Computed values

[r²SCAN] ThPbSe (I4/mmm): volumetric mass density = 10.38 g/cc, signed distance to the hull of all other phases (positive above) = -26 meV per atom, atomization energy per atom = 5.03 eV/atom, DOS(EF) = 0.32 per eV per atom